Within r²SCAN, Ga<sub>3</sub>LaCaS<sub>7</sub> [P2<sub>1</sub>] is found to have a root-mean-square displacement of calcium atoms along a at 298 K of 0.139 Å, an rms displacement of Ca along the b axis at 298 K of 0.146 Å, a square root of the c-axis mean-square displacement (MSD) of Ca at 298 K of 0.180 Å, a root-mean-square displacement of lanthanum atoms along a at 298 K of 0.104 Å, an rms displacement of La along the b axis at 298 K of 0.106 Å and a square root of the c-axis mean-square displacement (MSD) of La at 298 K of 0.104 Å. GaMnCaSrO<sub>5</sub> [C2] was studied in r2SCAN+U, where its root-mean-square displacement of strontium atoms along a at 298 K equals 0.076 Å, its rms displacement of Sr along the b axis at 298 K equals 0.081 Å, its square root of the c-axis mean-square displacement (MSD) of Sr at 298 K equals 0.083 Å, its root-mean-square displacement of calcium atoms along a at 298 K equals 0.075 Å, its rms displacement of Ca along the b axis at 298 K equals 0.088 Å and its square root of the c-axis mean-square displacement (MSD) of Ca at 298 K equals 0.082 Å. Ba3GaS4Cl [Pnma] was studied in r2SCAN+rVV10, where its root-mean-square displacement of barium atoms along a at 298 K equals 0.114 Å, its rms displacement of Ba along the b axis at 298 K equals 0.102 Å, its square root of the c-axis mean-square displacement (MSD) of Ba at 298 K equals 0.117 Å, its root-mean-square displacement of gallium atoms along a at 298 K equals 0.100 Å, its rms displacement of Ga along the b axis at 298 K equals 0.088 Å and its square root of the c-axis mean-square displacement (MSD) of Ga at 298 K equals 0.093 Å. ordered AgGa<sub>0.5</sub>Al<sub>0.5</sub>Te<sub>2</sub> [I-4] was studied in r2SCAN+rVV10, where its square root of the c-axis mean-square displacement (MSD) of Ag at 298 K equals 0.173 Å, its root mean square atomic displacement (Ag, ⊥ c, 298 K) equals 0.171 Å, its square root of the c-axis mean-square displacement (MSD) of Ga at 298 K equals 0.120 Å, its root mean square atomic displacement (Ga, ⊥ c, 298 K) equals 0.123 Å, its square root of the c-axis mean-square displacement (MSD) of Al at 298 K equals 0.118 Å and its root mean square atomic displacement (Al, ⊥ c, 298 K) equals 0.121 Å. Within r²SCAN, Ca<sub>2</sub>PN<sub>3</sub> [Cmce] is found to have a root-mean-square displacement of nitrogen atoms along a at 298 K of 0.078 Å, an rms displacement of N along the b axis at 298 K of 0.076 Å and a square root of the c-axis mean-square displacement (MSD) of N at 298 K of 0.072 Å. Bi<sub>2</sub>Ba<sub>2</sub>O<sub>5</sub> [P2<sub>1</sub>/c] was studied in r²SCAN, where its root-mean-square displacement of oxygen atoms along a at 298 K equals 0.119 Å, its rms displacement of O along the b axis at 298 K equals 0.122 Å and its square root of the c-axis mean-square displacement (MSD) of O at 298 K equals 0.136 Å. Within r²SCAN, Na2ZnSiO4 [Pna21] is found to have a root-mean-square displacement of sodium atoms along a at 298 K of 0.130 Å, an rms displacement of Na along the b axis at 298 K of 0.148 Å, a square root of the c-axis mean-square displacement (MSD) of Na at 298 K of 0.104 Å, a root-mean-square displacement of zinc atoms along a at 298 K of 0.094 Å, an rms displacement of Zn along the b axis at 298 K of 0.092 Å and a square root of the c-axis mean-square displacement (MSD) of Zn at 298 K of 0.087 Å. Within r2SCAN+rVV10, AgScTe2 [P-3m1] is found to have a square root of the c-axis mean-square displacement (MSD) of Ag at 298 K of 0.146 Å, a root mean square atomic displacement (Ag, ⊥ c, 298 K) of 0.167 Å, a square root of the c-axis mean-square displacement (MSD) of Sc at 298 K of 0.106 Å, a root mean square atomic displacement (Sc, ⊥ c, 298 K) of 0.108 Å, a square root of the c-axis mean-square displacement (MSD) of Te at 298 K of 0.104 Å and a root mean square atomic displacement (Te, ⊥ c, 298 K) of 0.098 Å. Cu<sub>2</sub>Sr<sub>2</sub>S<sub>3</sub> [C2/m] was studied in r²SCAN, where its root-mean-square displacement of strontium atoms along a at 298 K equals 0.107 Å, its rms displacement of Sr along the b axis at 298 K equals 0.092 Å, its square root of the c-axis mean-square displacement (MSD) of Sr at 298 K equals 0.101 Å, its root-mean-square displacement of copper atoms along a at 298 K equals 0.130 Å, its rms displacement of Cu along the b axis at 298 K equals 0.107 Å and its square root of the c-axis mean-square displacement (MSD) of Cu at 298 K equals 0.132 Å. Within r2SCAN+U, FeMnLiO<sub>4</sub> [Imma] is found to have a root-mean-square displacement of iron atoms along a at 298 K of 0.074 Å, an rms displacement of Fe along the b axis at 298 K of 0.066 Å, a square root of the c-axis mean-square displacement (MSD) of Fe at 298 K of 0.070 Å, a root-mean-square displacement of oxygen atoms along a at 298 K of 0.068 Å, an rms displacement of O along the b axis at 298 K of 0.072 Å and a square root of the c-axis mean-square displacement (MSD) of O at 298 K of 0.069 Å. Mg<sub>3</sub>Si<sub>2</sub>O<sub>9</sub>H<sub>4</sub> [P6<sub>3</sub>cm] was studied in r2SCAN+rVV10, where its square root of the c-axis mean-square displacement (MSD) of O at 298 K equals 0.085 Å and its root mean square atomic displacement (O, ⊥ c, 298 K) equals 0.086 Å. GaTi<sub>4</sub>C<sub>3</sub> [P6<sub>3</sub>/mmc] was studied in r²SCAN, where its square root of the c-axis mean-square displacement (MSD) of Ti at 298 K equals 0.052 Å, its root mean square atomic displacement (Ti, ⊥ c, 298 K) equals 0.052 Å, its square root of the c-axis mean-square displacement (MSD) of Ga at 298 K equals 0.060 Å, its root mean square atomic displacement (Ga, ⊥ c, 298 K) equals 0.107 Å, its square root of the c-axis mean-square displacement (MSD) of C at 298 K equals 0.062 Å and its root mean square atomic displacement (C, ⊥ c, 298 K) equals 0.057 Å. Within r2SCAN+rVV10, LaAu<sub>3</sub>(CN)<sub>6</sub>·3H<sub>2</sub>O [P6<sub>3</sub>/mcm] is found to have a square root of the c-axis mean-square displacement (MSD) of O at 298 K of 0.131 Å, a root mean square atomic displacement (O, ⊥ c, 298 K) of 0.240 Å, a square root of the c-axis mean-square displacement (MSD) of N at 298 K of 0.118 Å, a root mean square atomic displacement (N, ⊥ c, 298 K) of 0.171 Å, a square root of the c-axis mean-square displacement (MSD) of H at 298 K of 0.172 Å and a root mean square atomic displacement (H, ⊥ c, 298 K) of 0.260 Å. Within r2SCAN+rVV10, RbAuI3 [C2/m] is found to have a root-mean-square displacement of rubidium atoms along a at 298 K of 0.207 Å, an rms displacement of Rb along the b axis at 298 K of 0.249 Å, a square root of the c-axis mean-square displacement (MSD) of Rb at 298 K of 0.225 Å, a root-mean-square displacement of gold atoms along a at 298 K of 0.152 Å, an rms displacement of Au along the b axis at 298 K of 0.161 Å and a square root of the c-axis mean-square displacement (MSD) of Au at 298 K of 0.160 Å. chalcopyrite CuAlS2 [I-42d] was studied in r²SCAN, where its square root of the c-axis mean-square displacement (MSD) of Cu at 298 K equals 0.120 Å, its root mean square atomic displacement (Cu, ⊥ c, 298 K) equals 0.119 Å, its square root of the c-axis mean-square displacement (MSD) of Al at 298 K equals 0.086 Å, its root mean square atomic displacement (Al, ⊥ c, 298 K) equals 0.089 Å, its square root of the c-axis mean-square displacement (MSD) of S at 298 K equals 0.088 Å and its root mean square atomic displacement (S, ⊥ c, 298 K) equals 0.087 Å. ZnBiCsTe<sub>3</sub> [Cmcm] was studied in r2SCAN+rVV10, where its root-mean-square displacement of zinc atoms along a at 298 K equals 0.129 Å, its rms displacement of Zn along the b axis at 298 K equals 0.144 Å, its square root of the c-axis mean-square displacement (MSD) of Zn at 298 K equals 0.118 Å, its root-mean-square displacement of tellurium atoms along a at 298 K equals 0.114 Å, its rms displacement of Te along the b axis at 298 K equals 0.124 Å and its square root of the c-axis mean-square displacement (MSD) of Te at 298 K equals 0.117 Å. Within r²SCAN, ordered Ba<sub>0.5</sub>Ca<sub>0.5</sub>O [Pnma] is found to have a root-mean-square displacement of oxygen atoms along a at 298 K of 0.093 Å, an rms displacement of O along the b axis at 298 K of 0.106 Å and a square root of the c-axis mean-square displacement (MSD) of O at 298 K of 0.095 Å. arsenopyrite-type FeAsSe was studied in r²SCAN, where its root-mean-square displacement of iron atoms along a at 298 K equals 0.054 Å, its rms displacement of Fe along the b axis at 298 K equals 0.053 Å, its square root of the c-axis mean-square displacement (MSD) of Fe at 298 K equals 0.053 Å, its root-mean-square displacement of arsenic atoms along a at 298 K equals 0.062 Å, its rms displacement of As along the b axis at 298 K equals 0.060 Å and its square root of the c-axis mean-square displacement (MSD) of As at 298 K equals 0.063 Å. HoNaGeO<sub>4</sub> [Pnma] was studied in r²SCAN, where its root-mean-square displacement of germanium atoms along a at 298 K equals 0.067 Å, its rms displacement of Ge along the b axis at 298 K equals 0.074 Å, its square root of the c-axis mean-square displacement (MSD) of Ge at 298 K equals 0.067 Å, its root-mean-square displacement of oxygen atoms along a at 298 K equals 0.087 Å, its rms displacement of O along the b axis at 298 K equals 0.092 Å and its square root of the c-axis mean-square displacement (MSD) of O at 298 K equals 0.085 Å. Zn<sub>4</sub>CsAs<sub>3</sub> [P4/mmm] was studied in r²SCAN, where its square root of the c-axis mean-square displacement (MSD) of Cs at 298 K equals 0.152 Å, its root mean square atomic displacement (Cs, ⊥ c, 298 K) equals 0.147 Å, its square root of the c-axis mean-square displacement (MSD) of Zn at 298 K equals 0.145 Å, its root mean square atomic displacement (Zn, ⊥ c, 298 K) equals 0.124 Å, its square root of the c-axis mean-square displacement (MSD) of As at 298 K equals 0.111 Å and its root mean square atomic displacement (As, ⊥ c, 298 K) equals 0.118 Å. Within r2SCAN+rVV10, VAg<sub>3</sub>Se<sub>3</sub>S [R3m] is found to have a square root of the c-axis mean-square displacement (MSD) of S at 298 K of 0.136 Å and a root mean square atomic displacement (S, ⊥ c, 298 K) of 0.167 Å. FeSnP<sub>2</sub>O<sub>8</sub> [P2<sub>1</sub>/m] was studied in r2SCAN+U, where its root-mean-square displacement of phosphorus atoms along a at 298 K equals 0.074 Å, its rms displacement of P along the b axis at 298 K equals 0.072 Å, its square root of the c-axis mean-square displacement (MSD) of P at 298 K equals 0.066 Å, its root-mean-square displacement of oxygen atoms along a at 298 K equals 0.088 Å, its rms displacement of O along the b axis at 298 K equals 0.094 Å and its square root of the c-axis mean-square displacement (MSD) of O at 298 K equals 0.088 Å. Within r2SCAN+rVV10, α-beryllium bromide is found to have a root-mean-square displacement of beryllium atoms along a at 298 K of 0.177 Å, an rms displacement of Be along the b axis at 298 K of 0.171 Å, a square root of the c-axis mean-square displacement (MSD) of Be at 298 K of 0.128 Å, a root-mean-square displacement of bromine atoms along a at 298 K of 0.183 Å, an rms displacement of Br along the b axis at 298 K of 0.178 Å and a square root of the c-axis mean-square displacement (MSD) of Br at 298 K of 0.143 Å. BaTe2F10 [C2/c] was studied in r2SCAN+rVV10, where its root-mean-square displacement of barium atoms along a at 298 K equals 0.131 Å, its rms displacement of Ba along the b axis at 298 K equals 0.103 Å, its square root of the c-axis mean-square displacement (MSD) of Ba at 298 K equals 0.126 Å, its root-mean-square displacement of tellurium atoms along a at 298 K equals 0.115 Å, its rms displacement of Te along the b axis at 298 K equals 0.112 Å and its square root of the c-axis mean-square displacement (MSD) of Te at 298 K equals 0.128 Å. EuLi<sub>2</sub>K<sub>5</sub>F<sub>10</sub> [Pnma] was studied in r²SCAN, where its root-mean-square displacement of potassium atoms along a at 298 K equals 0.135 Å, its rms displacement of K along the b axis at 298 K equals 0.110 Å, its square root of the c-axis mean-square displacement (MSD) of K at 298 K equals 0.126 Å, its root-mean-square displacement of lithium atoms along a at 298 K equals 0.118 Å, its rms displacement of Li along the b axis at 298 K equals 0.108 Å and its square root of the c-axis mean-square displacement (MSD) of Li at 298 K equals 0.109 Å. Within r²SCAN, Sc<sub>4</sub>MnMgS<sub>8</sub> [R3m] is found to have a square root of the c-axis mean-square displacement (MSD) of Mg at 298 K of 0.103 Å, a root mean square atomic displacement (Mg, ⊥ c, 298 K) of 0.103 Å, a square root of the c-axis mean-square displacement (MSD) of Mn at 298 K of 0.105 Å, a root mean square atomic displacement (Mn, ⊥ c, 298 K) of 0.122 Å, a square root of the c-axis mean-square displacement (MSD) of Sc at 298 K of 0.102 Å and a root mean square atomic displacement (Sc, ⊥ c, 298 K) of 0.096 Å. Within r2SCAN+U, Fe<sub>2</sub>O<sub>5</sub>Te [P2<sub>1</sub>/c] is found to have a root-mean-square displacement of iron atoms along a at 298 K of 0.074 Å, an rms displacement of Fe along the b axis at 298 K of 0.068 Å, a square root of the c-axis mean-square displacement (MSD) of Fe at 298 K of 0.065 Å, a root-mean-square displacement of tellurium atoms along a at 298 K of 0.068 Å, an rms displacement of Te along the b axis at 298 K of 0.076 Å and a square root of the c-axis mean-square displacement (MSD) of Te at 298 K of 0.071 Å. Within r²SCAN, ordered CuIn<sub>0.5</sub>Ga<sub>0.5</sub>S<sub>2</sub> [I-42m] is found to have a square root of the c-axis mean-square displacement (MSD) of Cu at 298 K of 0.127 Å, a root mean square atomic displacement (Cu, ⊥ c, 298 K) of 0.124 Å, a square root of the c-axis mean-square displacement (MSD) of In at 298 K of 0.104 Å, a root mean square atomic displacement (In, ⊥ c, 298 K) of 0.097 Å, a square root of the c-axis mean-square displacement (MSD) of Ga at 298 K of 0.092 Å and a root mean square atomic displacement (Ga, ⊥ c, 298 K) of 0.092 Å. InCuSeS [Cc] was studied in r²SCAN, where its root-mean-square displacement of selenium atoms along a at 298 K equals 0.103 Å, its rms displacement of Se along the b axis at 298 K equals 0.100 Å, its square root of the c-axis mean-square displacement (MSD) of Se at 298 K equals 0.102 Å, its root-mean-square displacement of sulfur atoms along a at 298 K equals 0.104 Å, its rms displacement of S along the b axis at 298 K equals 0.101 Å and its square root of the c-axis mean-square displacement (MSD) of S at 298 K equals 0.104 Å. Cs<sub>2</sub>LiLaB<sub>2</sub>O<sub>6</sub> [Pbcm] was studied in r²SCAN, where its root-mean-square displacement of oxygen atoms along a at 298 K equals 0.104 Å, its rms displacement of O along the b axis at 298 K equals 0.128 Å and its square root of the c-axis mean-square displacement (MSD) of O at 298 K equals 0.131 Å. Within r²SCAN, Bi2O3 [P-421c] is found to have a square root of the c-axis mean-square displacement (MSD) of Bi at 298 K of 0.094 Å, a root mean square atomic displacement (Bi, ⊥ c, 298 K) of 0.096 Å, a square root of the c-axis mean-square displacement (MSD) of O at 298 K of 0.116 Å and a root mean square atomic displacement (O, ⊥ c, 298 K) of 0.126 Å. Within r2SCAN+U, FeZnAg<sub>2</sub>F<sub>7</sub> weberite is found to have a root-mean-square displacement of iron atoms along a at 298 K of 0.077 Å, an rms displacement of Fe along the b axis at 298 K of 0.084 Å, a square root of the c-axis mean-square displacement (MSD) of Fe at 298 K of 0.095 Å, a root-mean-square displacement of fluorine atoms along a at 298 K of 0.132 Å, an rms displacement of F along the b axis at 298 K of 0.149 Å and a square root of the c-axis mean-square displacement (MSD) of F at 298 K of 0.150 Å.